{"compound": "WO3", "space_group": "P-3", "system": "(10-10) surface", "method": "learned potential, on a structure that it relaxed and DFT didn't", "H2O adsorption energy E_ads by machine-learned force field (MLFF-optimised geometry, not re-optimised with DFT) [eV]": -1.22, "NH3 adsorption energy E_ads by machine-learned force field (MLFF-optimised geometry, not re-optimised with DFT) [eV]": -1.77, "MLIP adsorption energy difference (H2O minus NH3) on an MLIP-relaxed structure without DFT relaxation [eV]": 0.55}
{"compound": "HgMnTe3O12", "space_group": "P2/c", "system": "(001) face", "method": "learned potential, on a structure that it relaxed and DFT didn't", "H2O adsorption energy E_ads by machine-learned force field (MLFF-optimised geometry, not re-optimised with DFT) [eV]": -1.14, "NH3 adsorption energy E_ads by machine-learned force field (MLFF-optimised geometry, not re-optimised with DFT) [eV]": -1.86, "MLIP adsorption energy difference (H2O minus NH3) on an MLIP-relaxed structure without DFT relaxation [eV]": 0.72}